First-principles data

Within PBEsol, cubic Th-Ir compound ThIr2 [Fd-3m] is found to have a bulk modulus of 225 GPa. MgCdCu2O4 [Pm] was studied in r2SCAN, where its density of states within about 0.2 eV of the Fermi level equals 0.334 states/eV per atom, its spin polarisation near the Fermi level equals -99.80 % and its largest spin moment on one atom equals 0.672 μB. Within PBE, delafossite AuAlO2 [R-3m] is found to have a lowest optical phonon at the zone centre (negative if imaginary) of 116.2 cm⁻¹. tetragonal ZrGeN2 [P4/mmm] was studied in MACE-MPA-0 (machine-learned potential), where its bulk modulus equals 151 GPa. Within PBE+D3(BJ), trigonal vanadium platinum selenide VPt3Se8 [P-3m1] is found to have a lattice constant a of 7.419 Å, a lattice constant c of 5.028 Å, a density of 8.786 g/cm³, a mean distance to the nearest neighbour of 2.516 Å, a shortest distance from Pt to its first shell of neighbours of 2.505 Å and a longest distance from Pt to its first shell of neighbours of 2.533 Å. Within r2SCAN, monoclinic platinum nickel palladium silicide Pt4Ni4Pd3Si5 [Pm] is found to have a density of states within about 0.4 eV of the Fermi level of 0.456 states/eV per atom. Within PBEsol, orthorhombic Ga2Al2NAs3 [Amm2] is found to have an energy of formation of -0.27 eV per atom. Within SCAN, tetragonal neodymium rhodium arsenide NdRh2As2 [P4/nmm] (remark: doubtful) is found to have a density of states within about 0.2 eV of the Fermi level of 0.640 states/eV per atom and a spin polarisation near the Fermi level of 14.12 %. GeSi4C4Sn [P3m1] (-1.6% biaxial strain in the (11-20) plane) was studied in LDA, where its density of states within about 0.2 eV of the Fermi level equals 0.131 states/eV per atom. Within PBEsol, Al4PAs2Sb [Amm2] is found to have a density of 3.586 g/cm³, a mean distance to the nearest neighbour of 2.447 Å, a lattice constant a of 8.133 Å, a lattice constant b of 8.135 Å and a lattice constant c of 11.49 Å. Within r2SCAN, monoclinic barium strontium tin oxide BaSr2Sn3O6 [C2] (-3.6% biaxial strain in the (001) plane, other dimensions held) is found to have an energy relative to the unstrained cell of 23.31 meV/atom and a mean in-plane stress, positive in tension of -6.560 GPa. Mg4SeTe3 [P3m1] (+1.5% biaxial strain in the (0001) plane) was studied in PET-OMat-S (machine-learned potential), where its energy relative to the unstrained cell equals 2.699 meV/atom and its mean in-plane stress, positive in tension equals 0.886 GPa.